V2AlC MAX phase was studied in DFT (r2SCAN) (remark: not checked against measurements), where its Fermi surface area (both spin channels included) equals 26.4 Å⁻², its average Fermi velocity equals 3.96 ×10⁵ m/s and its electronic density of states at the Fermi energy, N(EF) equals 0.626 states/(eV atom).

Within hybrid DFT (HSE06), LuPd2Si2 (lutetium palladium silicide) (space group #139) (remark: not checked against measurements) is found to have a Fermi surface area (both spin channels included) of 27.4 Å⁻², an average Fermi velocity of 8.16 ×10⁵ m/s and an electronic density of states at the Fermi energy, N(EF) of 0.354 states/(eV atom).

Within DFT (r2SCAN), Ru2NbAl (space group Fm-3m) (remark: not checked against measurements; it has a gap in HSE06, so may be no metal) is found to have a Fermi surface area (both spin channels included) of 1.37 Å⁻², an average Fermi velocity of 3.61 ×10⁵ m/s and an electronic density of states at the Fermi energy, N(EF) of 0.0354 states/(eV atom).

Within r2SCAN+SOC, A15 Mo3Ge (space group Pm-3n) (remark: not checked against measurements) is found to have a Fermi surface area (both spin channels included) of 32.0 Å⁻², an average Fermi velocity of 6.40 ×10⁵ m/s and an electronic density of states at the Fermi energy, N(EF) of 0.477 states/(eV atom).

Within hybrid DFT (HSE06), LuPdIn (space group P-62m) (remark: not checked against measurements) is found to have a Fermi surface area (both spin channels included) of 19.5 Å⁻², an average Fermi velocity of 6.18 ×10⁵ m/s and an electronic density of states at the Fermi energy, N(EF) of 0.571 states/(eV atom).

CaPt2Ge2 (calcium platinum germanide) (space group #129) was studied in r2SCAN+SOC (remark: not checked against measurements; the lattice has imaginary phonons at 295 K in one or more functionals), where its Fermi surface area (both spin channels included) equals 20.8 Å⁻², its average Fermi velocity equals 6.00 ×10⁵ m/s and its electronic density of states at the Fermi energy, N(EF) equals 0.419 states/(eV atom).

Pt2CuIn (space group P4/mmm) was studied in r2SCAN (VASP) (remark: not checked against measurements), where its Fermi surface area (both spin channels included) equals 19.3 Å⁻², its average Fermi velocity equals 8.22 ×10⁵ m/s and its electronic density of states at the Fermi energy, N(EF) equals 0.246 states/(eV atom).

Within hybrid DFT (HSE06), β-MoB (space group Cmcm) (remark: not checked against measurements) is found to have a Fermi surface area (both spin channels included) of 40.9 Å⁻², an average Fermi velocity of 8.00 ×10⁵ m/s and an electronic density of states at the Fermi energy, N(EF) of 0.362 states/(eV atom).